Computed values

Calculations on the reaction C5H7O2* + H2O → Hacac + OH* at a full inhibitor layer of acetylacetone (enol) (bound by Hacac → C5H7O2* + ½ H2; 3.3 per nm²) on clean (110) surface of molybdenum (1.54 nm² supercell) with RPBE//r2SCAN+rVV10 (remark: r2SCAN+rVV10 missed its lab check on layers' densities and losses; the reference surface relaxed to a lower form) yield a reaction energy from the separated reactants to the adsorbed products of 0.97 eV, a ΔE, separated reactants → separated products of -0.43 eV, a reaction energy between isolated reactants and isolated products, surface annealed of -1.24 eV and an energy cost of desorbing the volatile by-product of -1.40 eV.